We ran HSE06 ΔSCF on r2SCAN+rVV10 geometries on a surface Hf atom (bonded to 3 O and 4 F, and to N of the adsorbate; 2.2 Å below the adsorbate-free surface's top heavy atom) beside intact adsorbed N2H4 on monoclinic HfO2 (-111) surface after fluorination (18.3 × 10¹⁴ F atoms/cm²) (surface concentration Γ = 0.76 nm⁻²) (remark: its lab check passed, but had no case like this; the surface is metastable, as it has a lower form; its calibration, in a metal, may not carry over; a bond of the surface opens; less sure for a transition metal in a compound) and found that its binding energy E_b of the hafnium 4f7/2 level with respect to the vacuum level of the surface without adsorbates (calibrated to one measured line) is 24.81 eV.